Formula, Symmetry, Functional, Formation energy from the elements [eV/atom]
FeSe2Tl, P3m1, r2SCAN meta-GGA, -0.33